Relaxed structures from a DFT study of the aqueous cleavage of the Ta-O bond of TaO(OH)2-OTaO(OH)2 (a cluster model of Ta2O5) by HF2⁻; 3 further explicit waters

They can include metastable forms and fragments. Learned potentials proposed many of the starting structures.

An intermediate (2 F, 11 H, 10 O and 2 Ta atoms, charge -1, singlet), relaxed in B3LYP-D4 in a continuum of water:
25
pbc="F F F"
O 2.612 0.189 -1.851
Ta 1.753 -0.248 -0.175
O 3.417 -0.543 0.775
O 1.603 1.643 0.547
O -0.1 0.015 -0.698
Ta -1.949 -0.543 -0.637
O -2.315 -0.452 -2.569
O -2.55 1.257 -0.301
O -1.671 -1.045 1.314
F -1.289 -2.428 -1.029
F -3.765 -1.296 -0.352
O -0.719 3.005 0.646
O 1.471 -2.18 -0.475
O 0.837 -0.767 1.857
H 3.7 -0.75 1.676
H -1.921 1.958 0.023
H 0.157 2.531 0.605
H -2.325 -1.228 -3.148
H 2.33 1.98 1.091
H -2.144 -1.787 1.714
H -0.605 3.798 0.102
H 0.562 -2.467 -0.692
H 2.135 0.325 -2.683
H -0.163 -0.91 1.752
H 0.941 -0.055 2.508

An intermediate (2 F, 11 H, 10 O and 2 Ta atoms, charge -1, singlet), relaxed in B3LYP-D4 in a continuum of water:
25
pbc="F F F"
O -2.916 -1.326 -0.873
Ta -1.917 -0.158 0.01
O -3.389 0.994 0.658
O -1.527 -1.196 1.672
O -0.098 -0.593 -0.679
Ta 1.774 -0.721 -0.497
O 1.944 -2.547 -1.196
O 2.191 0.233 -2.087
O 1.818 0.88 0.729
F 0.348 1.803 -2.792
F 3.593 -1.016 0.26
O 1.124 -1.793 1.467
O -1.684 1.347 -1.551
O -0.673 1.443 1.283
H -3.221 1.825 1.125
H -2.025 -2.016 1.807
H 0.313 1.314 1.138
H 2.509 -3.237 -0.821
H 1.596 -1.521 2.269
H 2.487 0.956 1.425
H 0.158 -1.617 1.643
H -2.246 2.135 -1.548
H -0.792 1.55 -2.086
H -0.856 2.369 1.068
H 1.489 0.892 -2.422

An intermediate (2 F, 11 H, 10 O and 2 Ta atoms, charge -1, singlet), relaxed in B3LYP-D4 in a continuum of water:
25
pbc="F F F"
O -0.575 -0.723 2.925
Ta -0.868 -1.14 1.233
O -1.223 -1.75 -1.041
O -2.752 -0.64 1.102
O -0.232 0.673 0.408
Ta -0.428 1.741 -1.417
O -0.255 3.235 -2.675
O -1.498 0.588 -2.252
O 1.406 1.236 -1.727
F 2.892 0.002 0.014
F -1.549 2.879 -0.272
O 1.855 1.687 1.728
O 1.173 -1.635 0.628
O -1.035 -3.087 1.465
H -0.475 -2.225 -1.435
H -3.239 -0.778 0.275
H -1.128 -3.662 0.69
H -1.027 3.65 -3.088
H 2.405 1.077 1.169
H 2.015 0.766 -1.093
H 1.939 1.353 2.633
H 1.576 -2.448 0.968
H 1.919 -0.96 0.374
H -1.357 -0.938 -1.605
H 0.461 1.099 0.994

An intermediate (2 F, 11 H, 10 O and 2 Ta atoms, charge -1, singlet), relaxed in B3LYP-D4 in a continuum of water:
25
pbc="F F F"
O 0.137 -2.46 2.513
Ta -0.461 -1.933 0.751
O -1.332 -3.606 0.313
O 1.216 -2.32 -0.152
O 0.343 0.043 0.665
Ta -0.422 1.98 0.28
O -0.599 3.855 -0.259
O -1.967 1.726 1.127
O -1.001 1.249 -1.51
F 2.67 -0.157 -0.447
F 0.74 2.504 1.792
O 1.65 2.105 -0.876
O -1.245 -1.339 -1.287
O -2.006 -0.976 1.404
H -1.862 -3.801 -0.473
H 1.893 -1.638 -0.389
H -2.146 0.001 1.397
H 0.108 4.33 -0.719
H 2.177 1.244 -0.785
H -0.424 1.434 -2.266
H 2.236 2.818 -0.58
H -1.178 -0.342 -1.451
H -0.798 -1.772 -2.032
H 0.981 -2.92 2.637
H 1.288 -0.026 0.346

The products' complex (2 F, 11 H, 10 O and 2 Ta atoms, charge -1, singlet), relaxed in B3LYP-D4 in a continuum of water:
25
pbc="F F F"
O -2.52 -2.256 -1.408
Ta -0.61 -1.998 -0.997
O -0.31 -3.87 -0.596
O -0.204 -2.065 -2.932
O -1.085 0.16 -1.465
Ta 0.841 1.979 1.646
O -0.533 2.096 0.18
O 1.82 0.78 0.564
O -0.031 0.389 2.55
F -0.481 3.021 2.716
F 2.078 2.031 3.192
O 1.72 3.652 1.083
O 1.318 -1.351 -0.81
O -0.812 -1.437 0.81
H -0.187 -4.528 -1.297
H -1.308 2.661 0.317
H 1.654 -0.065 0.032
H -0.818 0.46 -2.347
H 0.554 -1.667 -3.382
H -0.644 0.539 3.283
H 2.11 4.306 1.68
H -0.858 0.905 -0.817
H 1.895 -1.367 -1.587
H -0.524 -0.753 1.479
H -3.064 -1.622 -1.895

The reactants' complex (2 F, 11 H, 10 O and 2 Ta atoms, charge -1, singlet), relaxed in B3LYP-D4 in a continuum of water:
25
pbc="F F F"
O 1.878 -3.205 -1.449
Ta 0.732 -1.848 -1.396
O 1.535 -0.126 -2.089
O -0.154 -2.104 -3.141
O 1.146 -1.022 0.389
Ta 0.719 0.36 1.615
O 0.537 -0.73 3.204
O 0.7 1.573 -0.24
O -1.352 -0.215 1.067
F -1.421 2.97 -0.782
F -2.972 1.632 0.224
O -1.006 -2.332 -0.48
O -0.197 1.919 2.321
O 2.511 1.009 1.95
H 1.462 0.047 -3.039
H -0.861 -1.515 -3.444
H -0.092 2.131 -0.474
H -2.006 0.467 0.752
H -2.22 2.323 -0.287
H -1.706 -2.707 -1.033
H -1.397 -1.012 0.464
H -0.911 2.474 1.979
H 0.778 -1.668 3.24
H 3.307 0.518 1.698
H 0.989 1.062 -1.049
